Computed values

[HSE06] In2Au2Sn (P-3m1, #164), substitutional Ga impurity at the Au site (Ga_Au), 1 of 12 replaced: density of states within about 0.4 eV of the Fermi level = 0.369 states/eV per atom
[r2SCAN+D3(BJ)] Ti2TaNbTe2 (P4mm, #99): density of states within about 0.4 eV of the Fermi level = 0.673 states/eV per atom, energy of mixing from TiNbTe and TiTaTe in the P4/nmm structure = -0.275 meV/atom
[HSE06] Ni7GeSb2P2 (I4/mmm): density of states within about 0.4 eV of the Fermi level = 0.304 states/eV per atom
[HSE06] HfNb2VN4 (P3m1, #156), neutral vacancy on the N sublattice (v_N) (next to 3 Hf, 1 N and 3 V), calculated in a cell of 32 atoms: density of states within about 0.4 eV of the Fermi level = 0.251 states/eV per atom